Calculated properties

Compound & Symmetry & Case & Theory & Result \\
\hline
germanium diselenide (GeSe2) & C2/m & Te_Se, 1 out of 24 & HSE06+D3(BJ) & substitution energy 0.5 eV \\
YbMgSi & Pnma & Ag substituting for Mg, 1 in 8 & DFT (r2SCAN) & a-axis length 7.249 Å; lattice constant b 4.321 Å; unit cell dimension c 8.253 Å; average distance from the dopant site to its 4 nearest neighbors 2.764 Å; volume change per atom -1.048 % \\